Computed values

compound	symmetry	system	functional	quadrupole coupling eQVzz/h of ⁶⁹Ga [MHz]	net spin on the atom (in its Voronoi cell) [electrons]
wurtzite GaN	No. 186	Al<sub>Ga</sub>-Mn<sub>Ga</sub> pair, charge -1, spin 5/2, about C1 symmetry, nucleus: Ga with 4 N at 1.90 to 1.96 Å, 3.18 Å from the atom with the most spin	DD-PBE0 on HSE06 geometries	-13.1	0.011